Simulation summary

formula  space group  method  remark  mixing enthalpy with respect to P4/mmm MgAg2Zn and P4/mmm MgPd2Zn [meV per atom]
ZnPdAgMg  Pmmm, No. 47  LDA (VWN)  doubtful: it includes the strain energy of another functional's geometry  21.09